DFT results

Calculations on monoclinic SrCaSnPbTe₄ (space group No. 10) (ε_[010] = +2%, uniaxial) with HSE06 yield an electron effective mass m* of 0.21 mₑ.
With vdW-DF2, we obtain for trigonal Ti₃PtS₈ (space group No. 164) (cell parameters taken from Hf₃PtS₈) (remark: doubtful: the gap is so narrow that the bands may be inverted) an electron effective mass m* of 1.09 mₑ.
Calculations on 36H-SiC (ε_biax = -1.5% in the (0001) plane) with GFN1-xTB (tight binding) yield an electron effective mass m* of 0.75 mₑ. In the lab, unstrained SiC (alpha, wurtzite, P63mc) shows an electron mass of 0.6 m_e (300 K).
With LDA, we obtain for BNH2 (space group P43212) an electron effective mass m* of 1.67 mₑ.
Calculations on orthorhombic SnHg₄SeTe₄ (space group No. 44) with HISS+SOC yield an electron effective mass m* of 0.30 mₑ.
Calculations on monoclinic C₆N₆O₃ (space group No. 4) (ε_biax = +2.25% in the (001) plane) with r2SCAN+rVV10 (remark: doubtful: the cell may not be fully relaxed) yield an electron effective mass m* of 2.61 mₑ.
Calculations on tetragonal AgIn₃P₂Te₂ (space group No. 115) with r²SCAN yield an electron effective mass m* of 0.05 mₑ.
Calculations on a two-dimensional (2D) nanosheet of ordered GeSe₀.₅Te₀.₅ with MS0 (remark: doubtful: the cell isn't fully relaxed) yield an electron effective mass m* of 0.10 mₑ.
Calculations on Cs2Sr2AsSb (space group P4mm) with HSE06 yield an electron effective mass m* of 0.23 mₑ.
With PBEsol, we obtain for rhombohedral ordered CdS₀.₈Se₀.₂ (space group No. 160) (ε_biax = -0.5% in the (0001) plane) an electron effective mass m* of 0.09 mₑ.
With PBEsol, we obtain for orthorhombic In₂TaPO₈ (space group No. 65) (under 6 GPa pressure) an electron effective mass m* of 0.74 mₑ.
Calculations on C14H6Mn2O6 (space group P-1) (at 6 GPa) with LDA+U (remark: doubtful) yield an electron effective mass m* of 5.25 mₑ.
With r²SCAN, we obtain for Zn4SSe3 (space group Amm2) (-0.5% uniaxial strain along [010]) an electron effective mass m* of 0.15 mₑ.
With HSE06, we obtain for rhombohedral HgMg₄Se₂Te₃ (space group No. 160) (ε_[112̄0] = -1.6%, uniaxial) an electron effective mass m* of 0.16 mₑ.
Calculations on Hg2GeS4 (space group I-42m) with GLLB-SC yield an electron effective mass m* of 0.19 mₑ.
With r²SCAN, we obtain for rhombohedral ordered Mg₀.₂₅Hg₀.₇₅S (space group No. 160) an electron effective mass m* of 0.06 mₑ.
Calculations on ZrSiS4 (space group I41/a) with HSE06 yield an electron effective mass m* of 0.45 mₑ.
With PBEsol, we obtain for tetragonal Ba₂BiNbO₆ (space group No. 87) an electron effective mass m* of 0.56 mₑ.
Calculations on 2H-ScCuO2 (space group P63/mmc) (+0.75% uniaxial strain along [0001]) with GLLB-SC yield an electron effective mass m* of 0.74 mₑ.
With r²SCAN, we obtain for monoclinic AgBiTe (space group No. 15) (remark: doubtful: the gap is so narrow that the bands may be inverted) an electron effective mass m* of 0.19 mₑ.
Calculations on monoclinic MgCu₂SiSSe₃ (space group No. 8) (ε_biax = +1.6% in the (001) plane) with r²SCAN yield an electron effective mass m* of 0.19 mₑ.
With rVV10, we obtain for triclinic C₈H₉NSe (space group No. 2) (ε_biax = +0.75% in the (001) plane) an electron effective mass m* of 1.38 mₑ.
With TASK, we obtain for CaHfPb2O6 (space group P4mm) an electron effective mass m* of 0.28 mₑ.
Calculations on Ga2Al5Sb7 (space group R3m) with vdW-DF2 yield an electron effective mass m* of 0.04 mₑ.
With LDA, we obtain for triclinic C₅H₅N₃O (space group No. 2) an electron effective mass m* of 2.23 mₑ.
Calculations on ScPb2TaO6 (space group P4/mbm) with r²SCAN (remark: doubtful) yield an electron effective mass m* of 0.46 mₑ.
With r²SCAN, we obtain for orthorhombic Ca₃LaNP₂ (space group No. 71) an electron effective mass m* of 0.35 mₑ.
With LDA, we obtain for monoclinic C₂H₄N₂Se₂ (space group No. 14) an electron effective mass m* of 1.04 mₑ.
With r²SCAN, we obtain for kyanite (Al₂SiO₅) (space group No. 2) (ε = +3% along [010], all other strain components zero) an electron effective mass m* of 0.41 mₑ.
Calculations on trigonal NaHf₂N₃ (space group No. 164) with r²SCAN yield an electron effective mass m* of 0.65 mₑ.
With HSE06, we obtain for MgGeAs2 (space group I-42d) (at 1 GPa) an electron effective mass m* of 0.11 mₑ.
With r²SCAN, we obtain for rhombohedral Rb₃Ag₃As₂ (space group No. 166) an electron effective mass m* of 0.34 mₑ.